DFT results

At the DFT-PBEsol level, SrMgPt2Si2 in P-3m1 shows a volume of 18.9 Å³ per atom. According to DFT-HSE06, rhombohedral Sn$_{3}$SiGe$_{4}$ in R3m, no. 160 has a volume of 26.9 Å³ per atom. According to MACE-MPA-0 (machine-learned potential), cubic ScPtRhIn in F$\bar{4}$3m, no. 216 has a volume of 17.3 Å³ per atom. According to DFT-r2SCAN, orthorhombic RbLiCdSeS in C222$_{1}$, no. 20 has a volume of 25.8 Å³ per atom. At the HSEsol level, NaAgGa2Te4 in I-4 shows a volume of 31.4 Å³ per atom. According to DFT-PBEsol, hexagonal Mo$_{2}$BSi in P6$_{3}$/mmc, no. 194 has a volume of 12.8 Å³ per atom. According to DFT (LDA), orthorhombic V$_{5}$Au in Cmmm, no. 65 has a volume of 13.2 Å³ per atom. At the rVV10 level, Ga4Te3Se in P3m1 (at 3 GPa) shows a volume of 27.8 Å³ per atom.